Computed values

When the reaction Si-H* + ZrI4 → Si-ZrI3* + HI (ligand exchange on a hydrogen-ended surface) on hydrogen-passivated Si(100)-2×1 surface with one H bonded to each dimer Si atom (computational cell spanning 1.18 nm^2) is calculated with r²SCAN+rVV10, the saddle-point distance R(H···I) of the bond formed in the reaction is 1.84 Å, the saddle-point distance R(Zr···Si) of the bond formed in the reaction is 2.80 Å, the saddle-point distance R(Si···H) of the bond broken in the reaction is 1.91 Å and the saddle-point distance R(Zr···I) of the bond broken in the reaction is 3.94 Å.